According to hybrid DFT (HSE06), ZnO (wurtzite), Mn content 16.7% of cation sites (0 GPa, Zn40Mn8O48 quasirandom supercell, single configuration) (remark: the same calculation in r2SCAN+rVV10 missed its lab check) has an optical permittivity perpendicular to c of 3.78 and an optical permittivity along c of 3.84.

At the hybrid DFT (HSE06) level, ZnO (wurtzite), Mn content 33.3% of cation sites (0 GPa, Zn32Mn16O48 quasirandom supercell, single configuration) (remark: the same calculation in r2SCAN+rVV10 missed its lab check; an electronic state is unsure) shows an optical permittivity perpendicular to c of 3.85 and an optical permittivity along c of 3.91.

According to DFT (PBEsol), wurtzite ZnO with Na on 8.33% of the cation sites and B on 8.33% of the cation sites (stress-free, one quasi-random Zn40Na4B4O48 cell) (remark: the same calculation in r2SCAN+rVV10 missed its lab check) has an optical permittivity perpendicular to c of 4.61 and an optical permittivity along c of 4.68.